Calculated properties

Cs2Ga2As2O, (110) film, about 8 Å thick (on the ordered crystal's own axes), with Rb for the outermost Cs
functional: HSE
computed energy gap: 1.9 eV

MoTaAs3 (space group C2/m)
functional: GGA-PBEsol
ΔEf: -0.3 eV atom⁻¹

MgRhZn, (001) film, about 14 Å thick (on the ordered crystal's own axes), with Cd for the outermost Mg
functional: r²SCAN
vacuum work function: 4.2 eV

Mg3Ir2Cu (space group C2/m)
functional: vdW-DF-cx
electronic density of states near the Fermi level (within about 0.4 eV): 0.289 states/eV per atom

CdZn3S3Se (space group Pma2), V_Zn⁰ defect (next to 3 S and 1 Se), 32-atom host supercell, chemical potentials taken from the elemental phases
functional: GGA-PBEsol
formation energy: 3.8 eV

Hf4ZnGaN2 (space group P-6m2)
functional: HSE
electronic density of states near the Fermi level (within about 0.4 eV): 0.247 states/eV per atom

W2Mo2STe7 (space group P3m1), V_Te⁰ defect (site 6 of 7), 36-atom host supercell, chemical potentials taken from the elemental phases
functional: PET-OMat-S (machine-learned potential)
remark: doubtful: it includes the strain energy of another functional's geometry
formation energy: 2.0 eV

Ni3Al2AgCu9 (space group Cm)
functional: PET-OMat-S (machine-learned potential)
volume per atom: 12 Å³/atom

In6AlAs4Sb3 (space group Cm), Mg substituting for In (site 3 of 6), 1 in 18
functional: MACE-MPA-0 (machine-learned potential)
energy of substitution: -0.5 eV

Ba4Ag3Ga (space group Pmm2), neutral Ba vacancy (next to 6 Ag and 1 Ga), 32-atom cell, from the pure elements
functional: MS-B86bl
remark: doubtful: it includes the strain energy of another functional's geometry
formation energy: 1.5 eV

Sc3MnCu2Pb3 (space group Amm2)
functional: PET-OMat-S (machine-learned potential)
bulk modulus B: 75 GPa

MgAg2Sn (space group P4/mmm), Pb_Sn defect, 1 of 8 replaced
functional: GGA-PBEsol
electronic density of states near the Fermi level (within about 0.4 eV): 0.297 states/eV per atom

Ag8Cu (0001) (space group P-31m), d_slab = 6.9 Å
functional: MEAM (force field)
surface energy: 0.8 J m-2

Co2NiAl4 (11-20) (space group R3m), d_slab = 6.8 Å
functional: GGA-PBEsol
electronic density of states near the Fermi level (within about 0.2 eV): 0.811 states/eV per atom
near-EF spin polarization: -24.09 %
largest atomic spin magnetic moment: 1.126 μB

Cr2GaC MAX phase, Be_Cr defect, 1 of 16 replaced
functional: r²SCAN
remark: doubtful
energy of substitution: -1.5 eV

Pt3GeBi5 (10-10) (space group P31m), d_slab = 22.7 Å
functional: AM05
vacuum work function: 4.0 eV

AgGaS2 (space group Pmn21), (010) surface, 15.8 Å film
functional: GGA-PBEsol
computed energy gap: 0.0 eV
experimental value: bulk AgGaS2 (I-42d): band gap 2.56 eV

Ti3TaCoAl5 (space group P4mm), neutral Al-on-Ti antisite (site 2 of 3), 40-atom cell, from the pure elements
functional: LDA
remark: doubtful: it includes the strain energy of another functional's geometry
formation energy: 0.4 eV

ZrPtSe2Te2 (space group P3m1), Zr_Pt⁰ defect (next to 3 Se and 3 Te), calculated in a cell of 36 atoms
functional: r2SCAN+rVV10
electronic density of states near the Fermi level (within about 0.4 eV): 0.329 states/eV per atom

Hf6MnZn5 (space group Immm)
functional: SevenNet-0 (machine-learned potential)
ΘD (elastic): 140.0 K

cubic diamond (C)
functional: GGA-PBEsol
computed max. energy gap near EF: 4.027 eV
computed energy gap between occupied and unoccupied states: 4.027 eV
experimental value: band gap 5.45 eV (diamond)

In6AsSb5 (space group P4mm), V_Sb⁰ defect (site 1 of 5), 24-atom host supercell, chemical potentials taken from the elemental phases
functional: PET-MAD-S 1.6 (machine-learned potential)
formation energy: 0.6 eV

Ga2Al3As3Sb2 (space group I-4m2), (100) surface, 8.3 Å film
functional: GGA-PBEsol
EA: 4.2 eV

Hf2CBi (space group P6_3/mmc)
functional: r²SCAN
a-axis lattice constant: 3.446 Å
cell parameter along the c axis: 14.10 Å
theoretical density: 13.24 g/cc
⟨dNN⟩: 2.501 Å
shortest interatomic distance d_min: 2.306 Å

HfRu2Ge (space group Fm-3m), Pb_Ge defect, 1 of 8 replaced
functional: vdW-DF3-opt1
electronic density of states near the Fermi level (within about 0.4 eV): 0.212 states/eV per atom

Ni2CuIn (space group I4/mmm)
functional: SevenNet-0 (machine-learned potential)
C44: 56.77 GPa
isotropic Poisson ratio (VRH): 0.396
polycrystalline P-wave velocity: 4.656 km s⁻¹
polycrystalline shear wave velocity: 1.932 km s⁻¹
ΘD (elastic): 275.1 K

Sc4Au2AgGa (space group R-3m), (11-20) surface, 7.1 Å film
functional: HSE
vacuum work function: 3.8 eV

Ta4WRu3 (space group I4/mmm), Zr_Ta defect, 1 of 16 replaced
functional: MACE-MPA-0 (machine-learned potential)
energy of substitution: -0.3 eV

RhNi3 (space group I4/mmm), (100) surface, 5.3 Å film
functional: vdW-DF2
vacuum work function: 5.3 eV

Sr2Ta2O7 (space group Cmcm), Br_O defect (site 4 of 5), 1 of 28 replaced
functional: MACE-MPA-0 (machine-learned potential)
energy of substitution: 3.7 eV

Rh2NiAl4 (10-11) (space group R-3m), d_slab = 14.1 Å
functional: GGA-PBEsol
electronic density of states near the Fermi level (within about 0.2 eV): 0.352 states/eV per atom

Heusler ZrAu2In
functional: r²SCAN
electronic density of states near the Fermi level (within about 0.4 eV): 0.332 states/eV per atom